Computed values

RbV(SO4)2 (R-3, rhombohedral) by r²SCAN+U -> magnetic moment 0.17 μB/atom
Rb2KPuCl6 (P21/c) by r²SCAN+rVV10 -> magnetic moment 0.50 μB/atom
KNaNpO3 (P21/m, monoclinic) by r²SCAN+U -> magnetic moment 0.50 μB/atom
Cs4IO5 (I4, tetragonal) by r²SCAN+rVV10 -> magnetic moment 0.10 μB/atom
V4SnC2As (P-6m2, hexagonal) by r2SCAN meta-GGA -> magnetic moment 0.13 μB/atom
CsOsTaO6 (Imma, orthorhombic) by r2SCAN meta-GGA -> magnetic moment 0.22 μB/atom
Y2FeC2 (C2/m, monoclinic) by r2SCAN meta-GGA -> magnetic moment 0.00 μB/atom
K3GdP2S8 (P21) by r²SCAN+rVV10 -> magnetic moment 0.50 μB/atom
La2NiRhSi4 (Amm2, orthorhombic) by r2SCAN meta-GGA -> magnetic moment 0.12 μB/atom
ReP2O7 (P21, monoclinic) by r2SCAN meta-GGA -> magnetic moment 0.00 μB/atom
Fe6RhIr (P4/mmm, tetragonal) by r2SCAN meta-GGA -> magnetic moment 2.40 μB/atom
Tl2CrUSe4 (P2/m, monoclinic) by r²SCAN+rVV10 -> magnetic moment 0.75 μB/atom
CoTiTeO6 (P-31c, trigonal) by r²SCAN+U -> magnetic moment 0.00 μB/atom
EuNiF5 (C2/c) by r²SCAN+U -> magnetic moment 0.00 μB/atom
Y4Pt (I-42d) by r2SCAN meta-GGA -> magnetic moment 0.25 μB/atom
AcRhPO (P4/nmm, tetragonal) by r2SCAN meta-GGA -> magnetic moment 0.10 μB/atom
Cu6FeGeS8 (F-43m, cubic) by r2SCAN meta-GGA -> magnetic moment 0.13 μB/atom
Bi7Ru3O18 (Cm) by r2SCAN meta-GGA -> magnetic moment 0.00 μB/atom
FeTeSe (P2/m) by r2SCAN meta-GGA -> magnetic moment 0.04 μB/atom
YMgNi10 (Pmmm, orthorhombic) by r2SCAN meta-GGA -> magnetic moment 0.39 μB/atom
FeVSe2 (P21/c, monoclinic) by r²SCAN+rVV10 -> magnetic moment 0.00 μB/atom
Ba2Sr2Zn (I4/mmm, tetragonal) by r2SCAN meta-GGA -> magnetic moment 0.11 μB/atom
Rb2BaCr3F12 (R-3m) by r²SCAN+U -> magnetic moment 0.56 μB/atom
La2IrS5 (Pbam, orthorhombic) by r2SCAN meta-GGA -> magnetic moment 0.07 μB/atom